DFT results

## cubic intermetallic HfFeRhIn (F-43m, cubic)
LAK results
electronic density of states near the Fermi level (within about 0.4 eV): 0.335 states/eV per atom

## orthorhombic intermetallic Mn3Co4Al (Cmcm, orthorhombic)
DFT (PBEsol) results
cell volume per atom: 11 Å3/atom

## orthorhombic lead cadmium tin telluride (Pb2CdSnTe4) (Imma, orthorhombic), Imma order with 62% unlike pairs
DFT (PBEsol) results
cell volume per atom: 31 Å3/atom

## thiospinel NiCo2S4, -3% biaxial strain in the (001) plane
PET-MAD-S 1.6 (machine-learned potential) results
cell volume per atom: 14 Å3/atom

## orthorhombic intermetallic Eu2CuAu3Sn4 (C222, orthorhombic)
DFT (PBEsol) results
theoretical density: 10.24 g/cm3
nearest-neighbor distance averaged over all atoms: 2.804 angstrom
a-axis length: 6.460 angstrom
b-axis lattice constant: 11.12 angstrom
lattice parameter c: 6.472 angstrom
average nearest-neighbor distance at the 5-coordinate Sn site: 2.698 angstrom

## orthorhombic intermetallic Mn2Fe5Pd (Imm2, orthorhombic)
DFT (PBEsol) results
remark: not the ground state
electronic density of states near the Fermi level (within about 0.2 eV): 1.140 states/eV per atom
spin polarization near the Fermi level: -5.04 %
maximum atom-resolved spin moment: 2.223 μB

## tetragonal intermetallic KZn4Bi3 (P4/mmm, tetragonal)
r2SCAN meta-GGA results
cell volume per atom: 28 Å3/atom

## Zn4BiSe2Cl (I4/mmm)
MACE-MPA-0 (machine-learned potential) results
formation energy from the elements: -0.3 eV/atom

## monoclinic intermetallic MnAu6Cd (C2/m, monoclinic)
DFT (PBEsol) results
theoretical E_gap: 0.0 eV

## CrRh4 (I4/m), -3% biaxial strain in the (001) plane
r2SCAN meta-GGA results
electronic density of states near the Fermi level (within about 0.2 eV): 0.910 states/eV per atom
spin polarization near the Fermi level: 29.65 %
maximum atom-resolved spin moment: 2.777 μB
strain energy per atom: 32.49 meV per atom
mean biaxial stress (tension positive): -13.05 GPa

## LaCo4B (P6/mmm), spins ferromagnetic
HSE06 hybrid DFT results
theoretical E_gap: 0.0 eV

## tetragonal LiAgPb2Te2F2 (P-4m2, tetragonal)
DFT (PBEsol) results
wavenumber of the lowest-lying optical phonon at the Brillouin zone centre (negative if imaginary): 36.35 cm^-1